Computed values

r2SCAN meta-GGA run on Ti6C5 (space group C2/m, monoclinic), on the lattice of Hf6C5 finished: mean nearest-neighbour distance = 2.128 Å, mean distance between the titanium site and the 5 closest atoms = 2.283 Å
rev-vdW-DF2 run on Ga2NP (space group P-6m2, hexagonal), on the lattice of Al2NP finished: mean nearest-neighbour distance = 2.113 Å, mean distance between the gallium site and the 3 closest atoms = 2.113 Å
DFT (PBE) run on ZnS (space group P63/mmc), on the lattice of NiS finished: mean nearest-neighbour distance = 2.378 Å, mean distance between the zinc site and the 8 closest atoms = 2.432 Å
DFT (PBEsol) run on H2CdGeO4 (space group Pm), +1% biaxial strain in the (001) plane, other dimensions held finished: mean nearest-neighbour distance = 1.406 Å, largest Cd–ligand distance in the first coordination shell = 2.834 Å
DFT (PBEsol) run on MgAg6 (space group I4/mmm, tetragonal), +1% uniaxial strain along [100], other dimensions held finished: mean nearest-neighbour distance = 2.863 Å, minimum first-shell distance around Mg = 2.870 Å, largest Mg–ligand distance in the first coordination shell = 2.956 Å
PBE+D3(BJ) run on Bi2OTe2 (space group P4/nmm, tetragonal), on the lattice of Bi2OSe2 finished: mean nearest-neighbour distance = 2.627 Å, mean first-shell distance ⟨R⟩ for the Te site = 2.884 Å
r2SCAN meta-GGA run on TiTaSi4 (space group F222, orthorhombic), +4.5% uniaxial strain along [100], other dimensions held finished: mean nearest-neighbour distance = 2.562 Å, minimum first-shell distance around Ta = 2.608 Å, largest Ta–ligand distance in the first coordination shell = 2.835 Å
DFT (PBE) run on NbW2 (space group I4/mmm), +1.6% biaxial strain in the (001) plane, other dimensions held finished: mean nearest-neighbour distance = 2.799 Å, minimum first-shell distance around W = 2.780 Å, largest W–ligand distance in the first coordination shell = 2.839 Å